formula  space group  functional  DOS within ~0.4 eV of E_F [states/eV per atom]  near-E_F spin polarization [%]  maximum atom-resolved spin moment [Bohr magnetons]  energy relative to the composition-weighted average of Mn₂Pd₃Au₆ and Mn₂Pd₃Ag₆ in their C2/m forms [meV per atom]
monoclinic Mn₂Pd₃Ag₅Au  Cm  r2SCAN  0.346  -19.40  4.410  -4.545